Computed values

Compound, Case, Theory, Remark, Reverse activation barrier from the separately adsorbed products [eV], "Transition-state destabilisation relative to the clean surface, both energies referenced to the gas (positive = less stable) [eV]"
NH3* → NH2* + H* on Mo(110) precovered with 7.1 NH/nm², surface cell area 1.12 nm², r²SCAN+rVV10//rev-vdW-DF2, the same calculation in rev-vdW-DF2 missed its lab check on clean surfaces' barriers; the layer has a lower arrangement that the search missed; counts from the reactant's rearranged layer; the search may have missed a lower arrangement of the layer, 1.58, 0.29